First-principles data

[r²SCAN+rVV10] Ge(111), with one Cl on each top Ge atom, surface Ge atom (bonded to Cl and 3 Ge; 2.2 Å below the surface's top heavy atom; one of 9 alike): r(Ge-Cl) = 2.16 Å, germanium–germanium bond length = 2.44 Å